First-principles data

two-atom system of uncharged Y and Re in free space, energy: CM frame, scattering: classical, potential: repulsive part, state: lowest found; scalar-relativistic LDA (remark: not checked against measurements); σm at 100 eV 4.74 Å²; σm at 300 eV 3.20 Å²; σm at 1000 eV 1.87 Å²; σm at 3000 eV 1.04 Å²
two-atom system of uncharged As and I in free space, energy: CM frame, scattering: classical, potential: repulsive part, state: lowest found; scalar-relativistic Hartree-Fock (remark: not checked against measurements); σm at 100 eV 5.13 Å²; σm at 300 eV 3.15 Å²; σm at 1000 eV 1.74 Å²; σm at 3000 eV 0.906 Å²
an isolated pair of neutral Mg and Si atoms, lowest electronic state found, classical scattering by the repulsive part of the potential, by centre-of-mass energy; scalar-relativistic r²SCAN (remark: not checked against measurements); σm at 100 eV 2.54 Å²; σm at 300 eV 1.38 Å²; σm at 1000 eV 0.604 Å²; σm at 3000 eV 0.238 Å²
two-atom system of uncharged Sn and Xe in free space, energy: CM frame, scattering: classical, potential: repulsive part, state: lowest found; scalar-relativistic CCSD(T) (remark: not checked against measurements); σm at 100 eV 6.06 Å²; σm at 300 eV 3.79 Å²
two-atom system of uncharged As and Zr in free space, energy: CM frame, scattering: classical, potential: repulsive part, state: lowest found; scalar-relativistic r²SCAN (remark: not checked against measurements); σm at 100 eV 4.52 Å²; σm at 300 eV 2.78 Å²; σm at 1000 eV 1.48 Å²; σm at 3000 eV 0.789 Å²
two-atom system of uncharged B and Pt in free space, energy: CM frame, scattering: classical, potential: repulsive part, state: lowest found; scalar-relativistic PBE0 (remark: not checked against measurements); σm at 100 eV 2.52 Å²; σm at 300 eV 1.53 Å²; σm at 1000 eV 0.742 Å²; σm at 3000 eV 0.339 Å²
two-atom system of uncharged Si and Mn in free space, energy: CM frame, scattering: classical, potential: repulsive part, state: lowest found; scalar-relativistic CCSD(T) (remark: not checked against measurements; less sure, as one determinant describes the pair poorly); σm at 100 eV 2.98 Å²; σm at 300 eV 1.78 Å²; σm at 1000 eV 0.834 Å²; σm at 3000 eV 0.377 Å²
two-atom system of uncharged Na and Cd in free space, energy: CM frame, scattering: classical, potential: repulsive part, state: lowest found; scalar-relativistic ωB97M-V (remark: not checked against measurements); σm at 100 eV 3.60 Å²; σm at 300 eV 2.12 Å²; σm at 1000 eV 1.03 Å²; σm at 3000 eV 0.489 Å²
two-atom system of uncharged Cu and Lu in free space, energy: CM frame, scattering: classical, potential: repulsive part, state: lowest found; scalar-relativistic PBE0 (remark: not checked against measurements); σm at 100 eV 4.08 Å²; σm at 300 eV 2.65 Å²; σm at 1000 eV 1.55 Å²; σm at 3000 eV 0.874 Å²
two-atom system of uncharged Ag and W in free space, energy: CM frame, scattering: classical, potential: repulsive part, state: lowest found; scalar-relativistic ωB97M-V (remark: not checked against measurements); σm at 100 eV 5.14 Å²; σm at 300 eV 3.37 Å²; σm at 1000 eV 1.99 Å²; σm at 3000 eV 1.13 Å²
two-atom system of uncharged Mg and Se in free space, energy: CM frame, scattering: classical, potential: repulsive part, state: lowest found; scalar-relativistic PBE0 (remark: not checked against measurements); σm at 100 eV 3.15 Å²; σm at 300 eV 1.81 Å²; σm at 1000 eV 0.905 Å²; σm at 3000 eV 0.413 Å²
an isolated pair of neutral P and K atoms, lowest electronic state found, classical scattering by the repulsive part of the potential, by centre-of-mass energy; scalar-relativistic PBE0 (remark: not checked against measurements); σm at 100 eV 3.38 Å²; σm at 300 eV 1.91 Å²; σm at 1000 eV 0.814 Å²; σm at 3000 eV 0.351 Å²